Simulation summary

Compound, Space group, System, Theory, ΔE_H2O* (r2SCAN) [eV], ΔE_NH3* (r2SCAN) [eV], r2SCAN adsorption energy difference (H2O minus NH3) [eV]
Mg2Ir5SiB2, P4/mbm, (110) surface, r2SCAN, -1.02, -1.01, -0.007
Ag8CdAl2, C2/m, (51-1) surface, r2SCAN, -0.35, -0.67, 0.312